A (100) film of FePt2Ni (about 9 Å thick, with Ru for the outermost Fe) was studied in rev-vdW-DF2, where its mean density of states in a window of roughly ±0.2 eV centred on E_F equals 1.448 states/eV per atom, its spin polarisation in the vicinity of the Fermi level equals -18.29 % and its maximum local spin moment equals 2.952 μ_B.